DFT results

With DFT-LDA, we obtain for SiGe (No. 166) a calculated smallest direct gap of 0.919 eV. With r2SCANh, we obtain for cubic BaTiO3 (Pm-3m) a calculated smallest direct gap of 3.057 eV. Measurements on it find a band gap of 3.41 eV (thermal gap from high-temperature equilibrium conductivity (above 600 C), conductivity minimum vs PO2). Calculations on wurtzite aluminum arsenide (-1.2% axial strain in the [11-20] direction) with HSE06@PBE yield a calculated smallest direct gap of 2.496 eV. When unstrained AlAs (F-43m) is measured, the smallest direct gap is 3.1 eV. Calculations on BiSc$_{2}$LaO$_{6}$ (No. 146) with r2SCAN+D3(BJ)-ATM yield a calculated smallest direct gap of 3.410 eV. Calculations on an atomically thin sheet of CdCaCl$_{4}$ (uniaxial strain of +3% in the sheet plane, transverse to the shortest primitive vector) with HSE06 hybrid DFT yield a calculated smallest direct gap of 5.475 eV. Calculations on TaBiBa$_{2}$S$_{6}$ (No. 225) (at a pressure of 8 GPa) with DFT (PBE) yield a calculated smallest direct gap of 0.993 eV. Calculations on calcium titanate (No. 38) with DFT (PBEsol) yield a calculated smallest direct gap of 2.788 eV. As measured, CaTiO3 (orthorhombic perovskite, Pnma) has a smallest direct gap of 3.5 eV (Gamma-Gamma, approximate). Calculations on Zn4SSeTe2 (Pm) with PBE0@PBE yield a calculated smallest direct gap of 1.894 eV. With DFT-LDA, we obtain for ScTaO4 (C2/c) (on the lattice of YTaO4) a calculated smallest direct gap of 3.613 eV. With revPBE+D3, we obtain for aluminum nitride a calculated smallest direct gap of 4.190 eV. Experimentally, it has a band gap of 6.3 eV (hexagonal). Calculations on Sb2S3 (P-3m1) with GW (G0W0@PBE) yield a calculated smallest direct gap of 0.561 eV. When Sb2S3 (Pnma) is measured, the smallest direct gap is 1.72 eV (single crystal, direct, optical absorption). Calculations on Sn$_{3}$GeO$_{8}$ (No. 71) (+0.75% axial strain in the [010] direction) with DFT (PBE) yield a calculated smallest direct gap of 0.651 eV.